Simulation summary

r2SCAN+U gives MnTaMoO6 in #102 a modulus of rigidity (G) of 86.3 GPa, an elastic modulus (E) of 224 GPa, a Poisson ratio of 0.30, a D_calc of 6.82 g/cm3, a bulk modulus −V(∂P/∂V) of 187 GPa and a Ranganathan–Ostoja-Starzewski anisotropy index of 0.96.

r²SCAN predicts that Ba2PdGa2 in C2/m has an unscreened plasma frequency of 2.93 eV, a root-mean-square Fermi velocity of 3.69 ×10⁵ m/s, a resistivity–mean free path product (ρλ) of 22.8 ×10⁻¹⁶ Ω m², a ħω_p,min of 1.83 eV, a maximum plasma frequency of 3.99 eV and a figure of merit ρλ along the optimal transport axis of 12.7 ×10⁻¹⁶ Ω m².